| Formula | Symmetry | Case | Theory | Remark | Surface energy σ [J/m2] |
|---|---|---|---|---|---|
| orthorhombic strontium nickelate (SrNiO3) | Pnma, orthorhombic | (001)-oriented surface, 5.3 Å film | PBEsol | - | 0.8 |
| trigonal TaWN | P3m1, trigonal | (11-20)-oriented surface, 7.6 Å film | TM | doubtful: it includes the strain energy of another functional's geometry | 2.8 |
| tetragonal TiTaWAl | P4mm, tetragonal | (110)-oriented surface, 11.5 Å film | HSE06 | doubtful: it includes the strain energy of another functional's geometry | 2.6 |
| rhombohedral Cs3K2AgSb2 | R-3m, rhombohedral | (11-20)-oriented surface, 9.3 Å film | LDA | doubtful: it includes the strain energy of another functional's geometry | 0.4 |
| tetragonal ordered W0.75Mo0.25 | P4/nmm, tetragonal | (100)-oriented surface, 7.9 Å film | HSE06 | doubtful: it includes the strain energy of another functional's geometry | 4.4 |
| cubic MgScRhPd | F-43m, cubic | (110)-oriented surface, 8.9 Å film | r2SCAN+SOC | - | 1.5 |
| tetragonal hafnium diantimonide (HfSb2) | I4/mcm, tetragonal | (101)-oriented surface, 11.3 Å film | sX-LDA | doubtful: it includes the strain energy of another functional's geometry | 1.3 |
| orthorhombic HfNiGe | Pnma, orthorhombic | (010)-oriented surface, 9.6 Å film | HSE06 | doubtful: it includes the strain energy of another functional's geometry | 2.4 |
| RhAuCuZn | F-43m | (110) surface, 10.6 Å film | rMS-RPBEl | doubtful: it includes the strain energy of another functional's geometry | 1.4 |
| monoclinic PdIn | C2/m, monoclinic | (100)-oriented surface, 12.2 Å film | PET-OMAD-S (machine-learned potential) | - | 1.5 |
| Rh4Al | I4/m | (110) surface, 8.4 Å film | r2SCAN | - | 2.6 |
| rhombohedral PtAg | R-3m, rhombohedral | (10-11)-oriented surface, 7.2 Å film | EAM (force field) | - | 1.6 |